Computed values

crystal  space group  case  theory  result
monoclinic ScInAl2N4  C2/m  at 4 GPa  r2SCAN  distance from N to its farthest first-shell neighbor 2.258 Å; volumetric change -1.660 %
orthorhombic B2NP  Pmn21  -  r2SCAN  distance from N to its farthest first-shell neighbor 1.723 Å
Sc3InN4  Cmmm  +4.5% biaxial strain in the (001) plane  r2SCAN  distance from N to its farthest first-shell neighbor 2.451 Å; strain perpendicular to the (001) plane -1.825 %
gamma-P3N5  -  -  r2SCAN  distance from N to its farthest first-shell neighbor 1.741 Å
orthorhombic GaAl2N3  Imm2  -2% biaxial strain in the (001) plane  r2SCAN  distance from N to its farthest first-shell neighbor 1.949 Å; strain perpendicular to the (001) plane 2.051 %
orthorhombic In5NP3As  Imm2  -  r2SCAN  distance from N to its farthest first-shell neighbor 2.281 Å
orthorhombic Sc2AlN3  Immm  -  HSE06  distance from N to its farthest first-shell neighbor 2.247 Å